DFT results

| crystal | space group | system | method | remark | result | observed |
|---|---|---|---|---|---|---|
| cubic SnAgLi<sub>2</sub> | Fm-3m | (110)-oriented surface, 4.5 Å thick layer | revPBE | - | work function Φ 3.3 eV | - |
| rhombohedral Ga<sub>5</sub>PAs<sub>4</sub> | R3m | arsenic-site bismuth (site 1 of 4), 25% Bi doping | PBEsol | - | theoretical highest occupied to lowest unoccupied eigenvalue gap 0.000 eV | - |
| tetragonal NiCoSi<sub>2</sub> | P4/mmm | - | PBEsol | - | formation energy per atom -0.4 eV/atom | - |
| tetragonal Ni<sub>9</sub>PtMn<sub>2</sub> | P4/mmm | - | MACE-MPA-0 (machine-learned potential) | - | elastic stiffness constant C<sub>44</sub> 123.1 GPa; ω<sub>max</sub>(Γ) of the simulation cell 253.9 1/cm | - |
| NiCuAl2 | P4/mmm | - | PBE | doubtful: it includes the strain energy of another functional's geometry | formation energy per atom -0.4 eV/atom | - |
| rhombohedral MoW<sub>6</sub> | R-3 | (11-20)-oriented surface, 11.9 Å thick layer | PW91 | doubtful: it includes the strain energy of another functional's geometry | specific surface energy 3.7 J/m² | - |
| monoclinic PbSnSi<sub>3</sub>Ge<sub>5</sub> | Cm | - | LAK | - | formation energy per atom 0.1 eV/atom | - |
| tetragonal Cu<sub>2</sub>ThGe<sub>2</sub> | I4/mmm | - | PBEsol | - | cell volume per atom 17 Å³/atom | - |
| tetragonal HfTiCN | I-4m2 | titanium-site molybdenum, on 1 of 8 sublattice sites | PBEsol | - | average DOS within approximately ±0.4 eV of the Fermi level 0.279 states/eV per atom | - |
| GeSi3C3Sn | R3m | (11-20) surface, 6.7 Å film | LDA | doubtful: it includes the strain energy of another functional's geometry | specific surface energy 1.4 J/m² | - |
| LiZn2Mn3O8 | R3m | - | PBE | doubtful: it includes the strain energy of another functional's geometry | formation energy per atom -1.8 eV/atom | - |
| trigonal BeHgCdTe<sub>3</sub> | P3m1 | (11-20)-oriented surface, 8.9 Å thick layer | PBE | - | specific surface energy 0.1 J/m² | - |
| orthorhombic GaInPAs | Pmc2<sub>1</sub> | - | r2SCAN | - | ρ<sub>calc</sub> 4.993 g/cc; mean nearest-neighbour distance 2.435 Å; unit cell dimension a 4.077 Å; lattice constant b 7.077 Å; lattice parameter c 6.696 Å; average distance d<sub>avg</sub> from As to the 4 nearest atoms 2.554 Å | - |
| monoclinic Sn<sub>2</sub>S<sub>3</sub>Se | Pm | - | LDA | doubtful | CBM effective mass 0.32 m0 | - |
| TaNbN2 | Imm2 | (100) surface, 4.4 Å film | SevenNet-l3i5 (machine-learned potential) | - | specific surface energy 2.8 J/m² | - |
| tetragonal Zr<sub>2</sub>TiHfO<sub>8</sub> | I-42m | neutral zirconium monovacancy, calculated in a cell of 24 atoms | PBEsol | - | average outward relaxation of the first-neighbor shell around the defect 0.217 Å; maximum displacement of a host atom from its unrelaxed position 0.345 Å | - |
| rutile VO2 | P42/mnm | (001) surface, 7.1 Å film | PBEsol | - | average DOS within approximately ±0.2 eV of the Fermi level 0.465 states/eV per atom; spin polarization P close to the Fermi level 90.26 %; largest single-site spin moment (m<sub>max</sub>) 0.984 Bohr magnetons | - |
| monoclinic Pt<sub>2</sub>CoRh | C2/m | - | MACE-MPA-0 (machine-learned potential) | without LO-TO splitting | highest-frequency Γ mode without LO–TO splitting 201 1/cm | - |
| Sb | - | (10-11) film, about 11 Å thick, with Ge for the outermost Sb | RPBE | - | work function Φ 4.2 eV | - |
| CsCl-type ruthenium aluminide | - | neutral hydrogen interstitial, calculated in a cell of 32 atoms | r2SCAN | - | maximum displacement of a host atom from its unrelaxed position 0.113 Å | - |
| monoclinic MoWO<sub>6</sub> | Pm | sheet, 1 ML | rev-vdW-DF2 | - | cleaving energy 0.3 J/m² | - |
| monoclinic GST (Ge<sub>2</sub>Sb<sub>2</sub>Te<sub>5</sub>) | Cm | - | revPBE | doubtful: it includes the strain energy of another functional's geometry | formation energy per atom 0.0 eV/atom | Ge2Sb2Te5 (layered tetradymite-like, P-3m1): formation enthalpy -96.16 kJ/mol (298 K, silver-saturated, extrapolated from 455-505 K, EMF of galvanic cells) |
| orthorhombic Pb<sub>3</sub>C<sub>2</sub>Sn | C222<sub>1</sub> | - | PBEsol | - | average DOS within approximately ±0.4 eV of the Fermi level 0.274 states/eV per atom | - |
| tetragonal lead tetrafluoride (PbF<sub>4</sub>) | I4/mmm | sheet, 2 ML | LDA | - | cleaving energy 0.5 J/m² | - |
| monoclinic Al<sub>2</sub>LiNaO<sub>4</sub> | C2/m | sodium-site silver, on 1 of 4 sublattice sites | PBEsol | - | ΔE<sub>sub</sub> 3.7 eV | - |
| tetragonal SnPbTe<sub>2</sub> | P4/mmm | (110)-oriented surface, 12.7 Å thick layer | PBEsol | - | conduction band minimum below the vacuum level 3.7 eV | - |
| tetragonal Cd<sub>2</sub>Y<sub>2</sub>KCsN<sub>4</sub> | I-42m | - | MACE-MPA-0 (machine-learned potential) | - | bulk modulus B<sub>0</sub> 38 GPa | - |
| rhombohedral Al<sub>2</sub>Sc<sub>2</sub>Y<sub>3</sub>N<sub>7</sub> | R3m | nitrogen-site oxygen (site 2 of 7), on 1 of 21 sublattice sites | r2SCAN | - | unit cell dimension a 3.229 Å; lattice parameter c 55.22 Å; mean distance between the dopant and its 6 nearest neighbours 2.312 Å; volumetric strain based on volume per atom -0.053 % | - |
| orthorhombic B<sub>4</sub>NP<sub>3</sub> | Pmm2 | neutral lithium interstitial, 32-atom cell, chemical potentials of the pure elements | PBE | - | energy of formation 2.2 eV | - |
| orthorhombic AlFe<sub>2</sub>Mn | Immm | neutral aluminum monovacancy, 32-atom supercell under +0.75% (100) biaxial strain ({110} of the parent cubic lattice) | LAK | doubtful: the moment doesn't fit the electron count, so bands are partly filled on this k-mesh | theoretical highest occupied to lowest unoccupied eigenvalue gap 0.000 eV | - |
| cubic palladium diselenide | - | (111)-oriented surface, 10.9 Å thick layer | r2SCAN | doubtful: it includes the strain energy of another functional's geometry | specific surface energy 0.7 J/m² | - |
| 4H-Ag | P63/mmc | (0001) surface, 4.7 Å film | r2SCAN | doubtful | average DOS within approximately ±0.2 eV of the Fermi level 0.280 states/eV per atom | - |